Compound, Space group, Method, Result
USr2NaF8, No. 139, r2SCAN+U, enthalpy of formation -3.95 eV per atom
Ga3RhCa3Ge2, No. 189, DFT (r2SCAN), absolute value of eQV_zz/h at the germanium nucleus 78.9 MHz; highest-frequency Ge NQR line 13.1 MHz